Mo3Si on CdZnTe2(001) was studied in r2SCAN with HSE06 band edges (remark: this method failed a lab check: a barrier's change between two contacts on one III–V crystal; this method failed a lab check: a barrier's change between two nitrides or other such compounds on Si or Ge), where its electron barrier height equals 0.934 eV and its hole barrier height equals 0.542 eV.

Within r2SCAN+rVV10 with HSE06 band edges, P-3m1 ZrTe2(0001) on F-43m GaP(111)B (remark: this method failed a lab check: a barrier's change between two metals on one substrate) is found to have an electron barrier height of 1.89 eV and a hole barrier height of 0.318 eV.

LaMg(110) (Pm-3m) on ZnGeAs2(110) (I-42d) was studied in r2SCAN+rVV10 with HSE06 band edges (remark: this method failed a lab check: a barrier's change between two metals on one substrate), where its electron barrier height equals 0.366 eV and its hole barrier height equals 0.655 eV.

Tl(0001) on La2O3(0001) (A-type sesquioxide structure) was studied in r2SCAN+rVV10 with HSE06 band edges, where its electron barrier height equals 1.92 eV.

Pb(111) (Fm-3m) on InSe(0001) (P-6m2) was studied in r2SCAN+rVV10 with HSE06 band edges (remark: this method failed a lab check: a barrier's change between two metals on one substrate), where its electron barrier height equals -0.310 eV and its hole barrier height equals 1.41 eV.

Within r2SCAN+rVV10 with HSE06 band edges, TiAl(110) (P4/mmm) on CuI(110) (F-43m) (remark: this method failed a lab check: a barrier's change between two metals on one substrate) is found to have an electron barrier height of 1.61 eV and a hole barrier height of 0.946 eV.

Within r2SCAN+rVV10 with HSE06 band edges, Au(110) (Fm-3m) on ZnCr2O4(110) (Fd-3m), coincidence cell 2 (remark: this method failed a lab check: a barrier's change between two metals on one substrate) is found to have an electron barrier height of 2.13 eV and a hole barrier height of 2.13 eV.

Ag(100) (Fm-3m) on InPS4(100) (I-4) was studied in r2SCAN+rVV10 with HSE06 band edges (remark: this method failed a lab check: a barrier's change between two metals on one substrate), where its electron barrier height equals 1.73 eV and its hole barrier height equals 1.74 eV.

Within r2SCAN+rVV10 with HSE06 band edges, Cu(100) (Fm-3m) on Sr3Ti2O7(001) (I4/mmm), coincidence cell 2 (remark: this method failed a lab check: a barrier's change between two metals on one substrate) is found to have an electron barrier height of 0.355 eV and a hole barrier height of 3.10 eV.

the polar orthorhombic hafnia-structured HfO2(100)–RuAl(110) interface was studied in r2SCAN+rVV10 with HSE06 band edges, where its electron barrier height equals 2.14 eV.

Ga2AsSb(001) contacted by Sm was studied in r2SCAN with HSE06 band edges (remark: this method failed a lab check: a barrier's change between two contacts on one III–V crystal; this method failed a lab check: a barrier's change between two nitrides or other such compounds on Si or Ge; 4f levels left out), where its electron barrier height equals -0.285 eV and its hole barrier height equals 0.697 eV.

ScPt(110) (Pm-3m) on AlGaN2(010) (Pmc2_1) [wurtzite (10-10)] was studied in r2SCAN+rVV10 with HSE06 band edges (remark: this method failed a lab check: a barrier's change between two metals on one substrate), where its electron barrier height equals 2.00 eV and its hole barrier height equals 2.39 eV.

Within r2SCAN+rVV10 with HSE06 band edges, P42/mnm TaO2(100) on C2/c Ba2ZnO3(010) (remark: this method failed a lab check: a barrier's change between two metals on one substrate) is found to have an electron barrier height of 3.65 eV and a hole barrier height of 0.819 eV.

I-4 Ni3P(100) on P-4m2 AlInP2(100) [zincblende (110)] was studied in r2SCAN+rVV10 with HSE06 band edges (remark: this method failed a lab check: a barrier's change between two metals on one substrate), where its electron barrier height equals 1.16 eV and its hole barrier height equals 1.03 eV.

Co2Si(100) (Pnma) on PbCl2(001) (Pnma) was studied in r2SCAN+rVV10 with HSE06 band edges (remark: this method failed a lab check: a barrier's change between two metals on one substrate), where its electron barrier height equals 1.39 eV and its hole barrier height equals 2.87 eV.

Within r2SCAN+rVV10 with HSE06 band edges, Ru(0001) on Sr-ended SrSnO3(010) (orthorhombic perovskite structure) is found to have an electron barrier height of 0.516 eV.